First-principles data

high-pressure clinoenstatite (magnesium metasilicate), arsenic incorporated on the silicon sublattice, 1 in 8 by PBEsol → energy of substitution 6.22 eV
CsRbCaCl4, (100) film, about 8 Å thick, with Cd for the outermost Ca by HSEsol → computed lowest direct bandgap 4.854 eV
Ru4FeGa5 (P4/mmm) by PBEsol → average DOS within approximately ±0.2 eV of the Fermi level 0.908 states/eV per atom, spin polarisation in the vicinity of the Fermi level -17.31 %, largest atomic spin magnetic moment 1.251 μ_B
ScAu5 (C2/m), (010) surface, 8.1 Å film by HSE12 (remark: doubtful: it includes the strain energy of another functional's geometry) → surface energy σ 1.20 J/m2
Hf4FeGa (P4/mcc) by r2SCAN → volume per atom 19.1 Å³ per atom
Y2TeS (R3m), P substituting for Te, 1 in 13 by OFR2 (remark: doubtful: the average over energy may be far from the value at the Fermi level itself, and can even change the other way) → average DOS within approximately ±0.4 eV of the Fermi level 0.244 states/eV per atom
LiAg2BiCl6 (R3) by PBEsol → lattice constant a 6.738 Å, cell length c 17.97 Å
Na2Ba2UO2S4 (P-1), neutral barium vacancy defect, 44-atom cell by r2SCAN → computed maximum gap around the Fermi energy 1.304 eV, computed occupied-unoccupied gap 1.304 eV